{"compound": "Al8Si", "space_group": "I4/mmm", "system": "(110) surface, ending in 3 Al over Al2Si", "method": "r2SCAN", "mean in-plane tensile surface stress [N/m]": 1.7}
{"compound": "YPt2", "space_group": "Fd-3m", "system": "(110) surface, ending in Pt over YPt", "method": "r2SCAN", "WF [eV]": 4.34}